Pd3AuAl2 [P21/m]
functional: r2SCAN
nearest-neighbour bond length d(Pd–Al): 2.49 Å
nearest-neighbour bond length d(Au–Al): 2.64 Å

orthorhombic Fe3Ni4 [Immm]
functional: r2SCAN
nearest-neighbour bond length d(Fe–Ni): 2.47 Å

tetragonal Ba2ZnAl7 [P-4m2]
functional: r2SCAN
smallest aluminum–aluminum separation d_min: 2.69 Å
nearest-neighbour bond length d(Zn–Al): 2.69 Å
nearest-neighbour bond length d(Ba–Al): 3.48 Å

trigonal Y3N2S [P-3m1]
functional: r2SCAN
nearest-neighbour bond length d(Y–N): 2.40 Å
nearest-neighbour bond length d(Y–S): 2.78 Å

Al2SiS [I-42d]
functional: r2SCAN
nearest-neighbour bond length d(Al–Si): 2.40 Å
nearest-neighbour bond length d(Al–S): 2.42 Å

trigonal CaInPuCl6 [P-31c]
functional: r²SCAN+rVV10
nearest-neighbour bond length d(Ca–Cl): 2.73 Å
nearest-neighbour bond length d(Pu–Cl): 2.73 Å
nearest-neighbour bond length d(In–Cl): 3.14 Å

orthorhombic KCaCl3 [Cmcm]
functional: r²SCAN+rVV10
nearest-neighbour bond length d(Ca–Cl): 2.69 Å
nearest-neighbour bond length d(K–Cl): 3.08 Å

monoclinic NHS2O4Cl2 [P21/c]
functional: r²SCAN+rVV10
nearest-neighbour bond length d(N–H): 1.03 Å
nearest-neighbour bond length d(S–O): 1.42 Å
nearest-neighbour bond length d(S–Cl): 2.01 Å

Rb2IClF6 [P1]
functional: r2SCAN
nearest-neighbour bond length d(I–F): 1.91 Å
nearest-neighbour bond length d(Rb–F): 2.73 Å
nearest-neighbour bond length d(I–Cl): 3.07 Å

orthorhombic Gd2GeB2O8 [Pbcn]
functional: r2SCAN
nearest-neighbour bond length d(B–O): 1.44 Å
nearest-neighbour bond length d(Ge–O): 1.73 Å
nearest-neighbour bond length d(Gd–O): 2.28 Å

trigonal Sm2SiCl2 [P-3m1]
functional: r²SCAN+rVV10
nearest-neighbour bond length d(Sm–Cl): 2.86 Å
nearest-neighbour bond length d(Sm–Si): 2.91 Å

orthorhombic LiAgCo2F8 [Cmmm]
functional: r²SCAN+U
nearest-neighbour bond length d(Co–F): 1.86 Å
nearest-neighbour bond length d(Li–F): 2.01 Å
nearest-neighbour bond length d(Ag–F): 2.24 Å

InNbTe2 [P-6m2]
functional: r²SCAN+rVV10
nearest-neighbour bond length d(Nb–Te): 2.78 Å
nearest-neighbour bond length d(In–Te): 3.18 Å

tetragonal Ba8H2As4O [I4/mmm]
functional: r²SCAN+rVV10
nearest-neighbour bond length d(Ba–O): 2.53 Å
nearest-neighbour bond length d(Ba–H): 2.56 Å
nearest-neighbour bond length d(Ba–As): 3.26 Å
nearest-neighbour bond length d(H–As): 3.29 Å

rhombohedral RbInAl2Br8 [R-3]
functional: r²SCAN+rVV10
nearest-neighbour bond length d(Al–Br): 2.30 Å
nearest-neighbour bond length d(In–Br): 3.32 Å
nearest-neighbour bond length d(Rb–Br): 3.63 Å

BiAl2SbO8 [Cmmm]
functional: r2SCAN
nearest-neighbour bond length d(Al–O): 1.90 Å
nearest-neighbour bond length d(Sb–O): 1.97 Å
nearest-neighbour bond length d(Bi–O): 2.05 Å